Calculated properties

According to MS-B86bl, a neutral copper monovacancy in tetragonal PtPd6Cu in P4/mmm, No. 123 (cell size N_atoms = 32) has a density of states within about 0.4 eV of the Fermi level of 1.435 states/eV per atom.
According to DFT-PBEsol, Co4CuPt3Ni6 in P1 has a density of states within about 0.4 eV of the Fermi level of 1.210 states/eV per atom, a spin polarisation near the Fermi level of -56.18 %, a largest spin moment on one atom of 1.810 μB and an energy of mixing from Co2Pt2Ni3 and Co2Cu2Ni3 in the C2/m structure of 0.827 meV/atom.
At the DFT-PBEsol level, Mn substituting for Fe (site 1 of 3) in Fe3Co2Ni3 in P4mm (8.33% Mn) (remark: doubtful) shows a density of states within about 0.4 eV of the Fermi level of 1.212 states/eV per atom, a spin polarisation near the Fermi level of -32.13 %, a net spin moment of the cell of 41.4 μB and a largest spin moment on one atom of 2.641 μB.
At the DFT-HSE06 level, a substitutional zirconium impurity at the calcium site in tetragonal CaRuNiSi2 in I-4m2, No. 119 (site fraction 1/5) shows a density of states within about 0.4 eV of the Fermi level of 0.293 states/eV per atom.